1. amorphous Si40O70 cell representing SiOₓ at x = 1.75, one triplet O2 molecule, at one cell's bottleneck, in a ring of 7 Si and 6 O atoms, centred 2.34 Å from the nearest atom of the undisturbed glass, closest contact O to O 2.63 Å: transition-state theory on r2SCAN+rVV10 (remark: not checked against measurements; the glass is a bond-switching model; the search can miss sites where the gas takes an electron or reacts; may hold only below about 10^5 Pa; uncertain by an order of magnitude or more; a real film may be far more permeable) log₁₀ gas permeability in mol·m/(m²·s·Pa), that cell, dilute limit, 25 °C -19.4
2. Si vacancy with N in place of C beside it near the interface of SiO2 on the polar faces of 4H-SiC, depth 3.2 Å in the 4H-SiC, SiO2 on Si-face (0001), interface 1: r2SCAN (remark: one site in one model; one charge is only metastable; the defect moves or rebonds away from this site; its rebonding leaves an atom further out short of a bond; a broken-symmetry spin state; the same calculation in HSE06 missed its lab check) (+3/0) charge transition level above the VBM of 4H-SiC -0.07 eV
3. mixed adlayer of H2S, SH and H on sphalerite-structure ZnS(110), formed by adsorbing one molecule per top-layer Zn and dissociating a third of the molecules, band of the antisymmetric C-H stretch of CH3 bonded to Si (6 modes per cell) at the reacting site after the step S-H* + SiMe3(NMe2) → S-SiMe3* + HNMe2, 1.2 nm² per periodic cell: PBEsol (remark: not checked against measurements; the product may have lower forms) infrared band strength per cell for out-of-plane polarisation 2.0 km/mol
4. a-Ga-Zn-O (cation ratio Ga:Zn = 2:1), Ga atom (bonded to 4 O; to 5 O without the defect; 2.61 Å from the defect) at interstitial H (charge -1; as H on metal; nearest metals Ga at 1.5 Å, Ga at 2.6 Å, Ga at 2.8 Å, Ga at 3.1 Å and Zn at 3.1 Å): r2SCAN (remark: not checked against measurements; a learned potential made the glass; usually not the lowest form at this charge; includes a lasting rearrangement of the glass; without the cell's charged background, about 0.2 eV higher per unit of positive charge; with the core hole its sign may differ) initial-state Ga 1s core-level binding energy shift relative to the Ga average in the defect-free film 0.00 eV, defect-induced initial-state shift in the Ga 1s binding energy of the same atom -0.04 eV
5. a-In-Ga-O (cation ratio In:Ga = 1:2), H atom (neighbours Ga at 1.55 Å (which has 4 O); nearest O at 2.74 and 2.83 Å) at an O vacancy holding one H (charge +1; as H on metal; the missing O was bonded to 2 In and 1 Ga; nearest metals Ga at 1.9 Å, In at 2.7 Å, Ga at 3.0 Å, Ga at 3.2 Å and In at 3.2 Å): r2SCAN (remark: such values missed their lab check, which had only other elements; a learned potential made the glass) ²H quadrupole coupling constant C_Q 0.077 MHz, asymmetry parameter η of the electric field gradient tensor 0.02
6. Ge, V_Ge-S_Ge complex, at the measured lattice, charge 0, atom: Ge with 3 Ge at 2.49 to 2.50 Å, 2.0 Å from the defect: r2SCAN (remark: the ground state's spin is unsure) ground-state Bader charge of Ge 0.03 e, Ge Bader charge variation ΔQ with respect to the perfect lattice 0.03 e
7. N2H4 adsorbed on Mo(321) precovered with 2.4 (Cp) per nm², 1.67 nm² cell: rev-vdW-DF2 (remark: this method missed its lab check on clean surfaces; the layer has a lower arrangement that the search missed) ΔE_ads (negative for stable adsorption) -1.49 eV
8. reaction Zr(CH3CH(CH2)CH3)Cl3* → ZrCl3* + CH3CH(CH2)CH3* on D023-ZrAl3(110): non-spin-polarized r2SCAN+rVV10//rev-vdW-DF2 (remark: the same calculation in rev-vdW-DF2 missed its lab check; these minima needn't be the lowest) intrinsic forward barrier from the minimum immediately before the transition state 0.613 eV, reverse barrier from the local minimum just after the transition state -0.007 eV